crystal; case; functional; remark; mean initial-state O 1s core-level shift (CLS) in binding energy vs. the same atoms without the defect [eV]
am-Ga2O3; "10 non-hydroxyl O atoms (those within 4 Å of the defect) at interstitial H (charge -1; as a hydroxyl; nearest metals Ga at 2.4 Å, Ga at 2.7 Å, Ga at 3.6 Å, Ga at 3.7 Å and Ga at 3.7 Å)"; r2SCAN meta-GGA; "not checked against measurements; a learned potential made the glass; metals trap two of the electrons, and in HSE06 such forms are almost never as stable as charge +1; without the cell's charged background, about 0.2 eV higher per unit of positive charge"; -0.05